DFT results

Crystal, Space group, Method, Result
TiHgCs2S4, "Fddd, No. 70", r2SCAN+rVV10, "m_h* along a 0.79 mₑ; hole mass along the b-axis 5.1 mₑ; c-axis hole mass m_h,c 35 mₑ"
Zn2Sr3Ge4, "C2/m, No. 12", DFT-r2SCAN, "real part of the dielectric function at 633 nm 12; optical dielectric constant (imaginary part, 633 nm) 14"